Computed values

DFT (r2SCAN) gives the orthorhombic Ho3GaS6(010) surface (Cmc21, orthorhombic) (terminated by 2 S over S) a surface energy of 0.96 J/m².